Crystal & Symmetry & Functional & Mean Ta–neighbor distance (10 nearest neighbors) [angstrom] \\
\hline
Ta2TiVSi8 & Cm & PBEsol & 2.673 \\